First-principles data

formula	symmetry	system	theory	result	measured
rhombohedral Ge4SnSiN8	R3m	-	PBE	harmonic mean of the directional hole effective masses 0.726 m_0	-
wurtzite HgSe	-	(11-20) face, 10.9 Å film	PBEsol	ionization potential 5.35 eV	HgSe (F-43m): ionisation energy = 5.8 eV (photoelectric threshold)